Calculated properties

[rigid-ion Morse (force field)] ordered BaZr0.5Ti0.5O3 (#225) (remark: doubtful): total energy with respect to the Pmm2 structure = -17.12 meV/atom